Calculated properties

Compound  Space group  System  Method  Remark  Result
antipolar orthorhombic (Pbca) ZrO<sub>2</sub> doped with 6.25 cat.% Sc, charge-compensated by oxygen vacancies on 1.56% of the O sites  -  clamped to the polar phase's (001) plane at +2% biaxial strain, in its own lowest orientation, one quasi-random Zr30Sc2O63 cell  r2SCAN+rVV10  not checked against measurements  shortest edge length of the pseudo-cubic unit cell 4.956 Å; pseudocubic lattice parameter b<sub>pc</sub>, with a<sub>pc</sub> ≤ b<sub>pc</sub> ≤ c<sub>pc</sub> 5.161 Å; largest pseudocubic lattice parameter 5.365 Å
B20 GeRh  P2<sub>1</sub>3  r2SCAN structure  LAK + Boltzmann transport with a constant mean free path  not checked against measurements  transverse Lorentz-force magnetoresistance Δρ/ρ (mean over three axes, B × MFP = 100 T nm) 1.8 %; transverse Lorentz-force magnetoresistance Δρ/ρ (mean over three axes, B × MFP = 1000 T nm) 110 %; longitudinal orbital MR (three-axis average, field × mean free path = 100 T nm) 0.42 %; longitudinal orbital MR (three-axis average, field × mean free path = 1000 T nm) 12 %
carbon-bridged OSG (SiCOH) with bridging CH<sub>2</sub>:O = 1:3 (model Si<sub>32</sub>C<sub>16</sub>O<sub>48</sub>H<sub>32</sub>)  -  one Kr atom, at one cell's lowest site, centred 3.37 Å from the nearest atom of the undisturbed glass, closest contact Kr to H 3.39 Å  r2SCAN+rVV10  not checked against measurements; the glass is a bond-switching model  energy of solution from the gas phase (negative if energetically favourable) -0.29 eV; ZPE term in the dissolution energy 0.00 eV
non-crystalline In–Ga–Zn oxide with [In]:[Ga]:[Zn] = 1:1:2  -  O atom (bonded to 1 In and 3 Zn; 3.57 Å from the defect) at an O vacancy (charge +2; the missing O was bonded to 1 In, 1 Ga and 2 Zn; nearest metals Zn at 1.7 Å, In at 2.3 Å, Ga at 2.5 Å, Zn at 3.1 Å and Zn at 3.3 Å)  LAK on r2SCAN geometries  such values missed their lab check; a learned potential made the glass; includes a lasting rearrangement of the glass  ¹⁷O quadrupolar coupling constant C_Q -1.61 MHz
Ta  Im-3m  in tension along [111], other stresses relaxed  PBEsol  the same calculation in r2SCAN missed its lab check; in r2SCAN an instability sets in before the peak  ideal strength in tension (first peak of the true stress vs. strain curve) 30.2 GPa
non-crystalline In–Ga–Zn oxide with [In]:[Ga]:[Zn] = 3:1:2  -  In atom (bonded to 6 O at 1.99 to 2.54 Å), defect-free, quenched sample 7  r2SCAN with semicore states  such values missed their lab check, which had only other elements; a learned potential made the glass  ¹¹⁵In NQCC (C_Q) -448 MHz
Ga<sub>2</sub>O<sub>3</sub> (amorphous)  -  nearest metal to an H on metal at interstitial H (charge -1)  LAK ΔSCF on r2SCAN geometries  not checked against measurements; a learned potential made the glass; some sites aren't minima in HSE06; some sites include a lasting rearrangement of the glass; most sites probably have a lower form  site-to-site variation (1σ) in the Ga 2p core-level shift across the 16 sites where the atom in question is Ga 0.26 eV
Σ17 (223)[1-10] symmetric tilt grain boundary in fluorite CoSi2  -  -  r2SCAN  not checked against measurements; may include another fault beside the boundary; a lower structure may exist; the work of separation may be too high; may not be converged; may depend on the cell's size; the boundary is a wide layer  work of separation into two free surfaces 2.59 J/m²
splitting of chemisorbed CH<sub>3</sub>N(CH<sub>3</sub>)CH<sub>2</sub>CH(CH<sub>2</sub>)O into adsorbed CH<sub>3</sub>N(CH<sub>3</sub>)CH<sub>2</sub>CHCH<sub>2</sub> and an oxygen adatom on Al-terminated θ-CuAl<sub>2</sub>(001)  -  -  optB88-vdW//rev-vdW-DF2  the same calculation in rev-vdW-DF2 missed its lab check; the surface itself rearranges  forward activation barrier from the adsorbed reactant 0.32 eV
clean Ru(0001) surface versus an a-SiO<sub>2</sub> surface with 4.1 OH groups per nm²  -  initial uptake of tricarbonyl(2,3-dimethylbutadiene)ruthenium after the inhibitor (dimethylamino)trimethylsilane (100 Pa; a layer with a one-molecule gap in each cell wherever it stays), precursor at 10 Pa  transition-state theory on rev-vdW-DF2//r2SCAN+rVV10 (no better than guessing on published processes)  this method missed its lab check on sticking probabilities; first steps on ideal surfaces, not a film's selectivity; one patch of a glass that a learned potential made; the slab has a lower form; this approach missed its lab check on selectivity; uptake on Ru(0001) may be too high; uptake on SiO2 is rough  decadic logarithm of the uptake rate ratio r(Ru(0001))/r(SiO<sub>2</sub>) at 150 °C 28.1
Q³ α-cristobalite SiO<sub>2</sub>(101) surface (4.9 SiOH nm⁻²)  -  band of the umbrella of CH3 bonded to N (mixed with the antisymmetric deformation of CH3 bonded to Si; 2 modes per cell) at the reacting site after the step O-H* + SiMe2(NMe2)2 → O-SiMe2(NMe2)* + HNMe2, 1.6 nm² cell  PBEsol  not checked against measurements; the product may have lower forms; rough, from few k-points  IR intensity per cell summed over both in-plane directions 11 km/mol
gas-phase reaction Al(NMe2)3 + H2O → Al(NMe2)2(OH) + HNMe2  -  -  ωB97M(2)//PBE0-D3(BJ)  not checked against measurements; the reactants first form a complex; the barrier from the reactants' complex may be much higher  one-step activation enthalpy at 298 K relative to the separated reactants -45.5 kJ/mol
amorphous HfO<sub>2</sub> surface bearing 6.7 OH groups per nm²  -  reaction OH* + Hacac → acac* + H2O (Hacac = acetylacetone (enol)), 1.19 nm² cell, gas at 10 Pa  transition-state theory on ωB97M-V//r2SCAN+rVV10  not checked against measurements; one patch of a glass that a learned potential made  Arrhenius activation energy for desorption of the gaseous product at 250 °C 0.66 eV; base-10 logarithm of the product desorption rate constant in s⁻¹ at 250 °C 10.0
the gas-phase dissociative electron attachment e⁻ + InF3(NCMe) → InF2(NCMe)⁻ (as loosely held pieces) + F  -  NCMe: acetonitrile  r2SCAN-D4//ωB97X-D3(BJ)  not checked against measurements  thermochemical threshold E<sub>th</sub>(0 K) 1.66 eV
the first intermediate in the aqueous cleavage of the Si-Si bond of SiH(OSiH3)(SiH3)-SiH3 (a cluster model of silicon's native oxide) by OH⁻  -  3 further explicit waters, etchant at 1 mol/L, associative path; at this point: adduct  ωB97M-V/SMD//B3LYP-D4  -  Wiberg bond index (WBI) for the Si-Si bond to the departing group 0.94; IAO-derived charge of the silicon center 0.72 e; leaving-silicon IAO charge 0.31 e
polar o-phase (Pca21) ZrO<sub>2</sub> (101) film with 8 layers of metal ions and vacuum on both sides  -  polar axis c, with 2 × (OH⁻ added on the positive face and H⁺ added on the negative face) per 37 Å² cell  r2SCAN+rVV10  not checked against measurements; it may have no barrier to the lower form; only metastable  avg. cation Bader charge, cation layer no. 7 from positive polar face 2.66 e; avg. cation Bader charge, cation layer no. 8 from positive polar face 2.62 e